Simulation summary

Q: What does PET-OMat-S (machine-learned potential) give for CuNi2VS4 [P-42m]?
A: The ΔHf is -0.61 eV per atom.

Q: What does PBEsol+DMFT give for Mn2N [Pnnm] (-1% biaxial strain in the (001) plane)?
A: The calculated E_gap is 0.00 eV.

Q: What does DFT (r2SCAN) give for Ba3SSe2 [Immm] (+4.5% [001]/[100] shear strain)?
A: The hole conductivity effective mass (directional harmonic mean) is 0.563 m0, the ΔE vs. the undeformed cell is 8.604 meV per atom and the σ_shear is 1.734 GPa.

Q: What does MGGAC give for Ca2Pd6Ga [C2/m]?
A: The calculated E_gap is 0.00 eV.